NaAg2CoF6 in #225 by r²SCAN+U → energy of formation -1.92 eV per atom
HgGaSe in #156 by r²SCAN → energy of formation -0.43 eV per atom
RbAlAs2 in #69 by r²SCAN+rVV10 → energy of formation -0.39 eV per atom
BaNb2WSe6 in #174 by r²SCAN → energy of formation -1.20 eV per atom
MgWP2 in #187 by r²SCAN+rVV10 → energy of formation -0.46 eV per atom
SrPb2I6 in #162 by r²SCAN+rVV10 → energy of formation -1.13 eV per atom
Tb3As2S in #71 by r²SCAN → energy of formation -2.03 eV per atom
B1 silver chloride by r²SCAN+rVV10 → energy of formation -0.67 eV per atom [experiment: formation enthalpy -127 kJ/mol (cubic, 298 K)]
PbZn(BO3)Br in P3 by r²SCAN → energy of formation -1.83 eV per atom
Th2PaGe2 in #127 by r²SCAN → energy of formation -0.62 eV per atom
CdHfF6 in R-3 by r²SCAN → energy of formation -3.49 eV per atom
La2TcH6 in #225 by r²SCAN → energy of formation -0.61 eV per atom
dipotassium diselenide (KSe) in #176 by r²SCAN → energy of formation -1.08 eV per atom
cesium tetrachloromercurate (Cs2HgCl4) in #14 by r²SCAN+rVV10 → energy of formation -1.73 eV per atom
HfNb3GaC3 in #160 by r²SCAN → energy of formation -0.71 eV per atom
K3Ca2SbO6 in #12 by r²SCAN → energy of formation -2.26 eV per atom